Simulation summary

* centrosymmetric orthorhombic HfO2 (Pbcn), epitaxially strained to the (111) plane of the polar phase at +3% biaxial strain, in its own lowest-energy orientation: r²SCAN+rVV10 average effective coordination number of Hf 5.8, mean bond distance of Hf to its bonded neighbours 2.086 Å, average effective coordination number of O 2.9, mean bond distance of O to its bonded neighbours 2.086 Å